Computed values

Task: estimate the RPBE on rescaled r²SCAN geometries result for He bound to the C vacancy in tantalum carbide (Fm-3m, no. 225) (remark: not checked against measurements).
Answer: log10 of the vacancies per host atom needed to trap half of the He (100 °C) -29.7, log10 of the vacancies per host atom needed to trap half of the He (400 °C) -17.1 and log10 of the vacancies per host atom needed to trap half of the He (800 °C) -11.3